Simulation summary

compound & case & functional & remark & result \\
\hline
Si & H interstitial, in its lowest form at each charge & DFT-HSE06 & - & CTL (+1/-1) referenced to the valence band edge, cell volume changed hydrostatically by -1.5% 0.740 eV; CTL (+1/-1) referenced to the valence band edge, cell volume changed hydrostatically by +1.5% 0.823 eV; E$_{v}$-referenced +1/-1 charge-state transition energy at -2% biaxial strain in the (001) plane, most favourable orientation 0.612 eV; E$_{v}$-referenced +1/-1 charge-state transition energy at +2% biaxial strain in the (001) plane, most favourable orientation 0.679 eV; CTL (+1/-1) from the valence band edge at -1% strain, [110] uniaxial loading, most favourable orientation 0.696 eV; CTL (+1/-1) from the valence band edge at +1% strain, [110] uniaxial loading, most favourable orientation 0.763 eV \\
GaN & Rh interstitial, in its lowest form at each charge & DFT-HSE06 & not checked against measurements & CTL (0/-1) referenced to the valence band edge, cell volume changed hydrostatically by -1.5% 2.602 eV; CTL (0/-1) referenced to the valence band edge, cell volume changed hydrostatically by +1.5% 2.541 eV; (0/-1) charge transition level above the VBM at -2% biaxial strain in the (001) plane 2.650 eV; (0/-1) charge transition level above the VBM at +2% biaxial strain in the (001) plane 2.379 eV; CTL (0/-1) from the valence band edge at -1% strain, [100] uniaxial loading, most favourable orientation 2.501 eV; CTL (0/-1) from the valence band edge at +1% strain, [100] uniaxial loading, most favourable orientation 2.506 eV \\